DFT results

CuSnF₅ in C2/c, #15; r2SCAN (remark: may be too low, without LO-TO splitting); phonon cutoff frequency: 584 cm-1
Cs2Zr(IO3)6 in R-3; r2SCAN; α_e: 7.43; Fröhlich α (holes): 7.00; averaged LO-phonon energy E_LO: 38 meV